compound, symmetry, system, functional, remark, result
amorphous indium gallium zinc oxide with an atomic ratio of In:Ga:Zn = 1:3:6, -, "O atom (bonded to 1 In, 1 Ga and 2 Zn; 2.76 Å from the defect) at an O vacancy holding two H (charge +2; as one H on metal and a hydroxyl; the missing O was bonded to 1 Ga and 3 Zn; nearest metals Ga at 1.6 Å, Zn at 2.1 Å, Zn at 2.1 Å, Zn at 2.6 Å and In at 3.4 Å)", r2SCAN, "not checked against measurements; a learned potential made the glass; without the cell's charged background, about 0.2 eV higher per unit of positive charge; with the core hole its sign may differ", initial-state O 1s binding-energy shift (relative to its element's mean in the defect-free film) 0.10 eV; initial-state O 1s binding-energy shift (relative to the same atom without the defect) 0.01 eV
wurtzite InN, P63mc, "Mo on In's site, charge +3, no free-carrier scattering, 1e20 defects/cm³, averaged over directions", r2SCAN + T-matrix and Boltzmann transport, this method missed its lab check on dopants that give free carriers; the defect's scattering is probably a little low; the change in the bonds probably reaches beyond the atoms calculated, lattice thermal conductivity at 300 K (free paths limited by boundaries to 20 nm) 8.61 W/(m K); lattice thermal conductivity at 300 K (free paths limited by boundaries to 100 nm) 17.3 W/(m K); lattice thermal conductivity at 300 K (free paths limited by boundaries to 1000 nm) 32.2 W/(m K)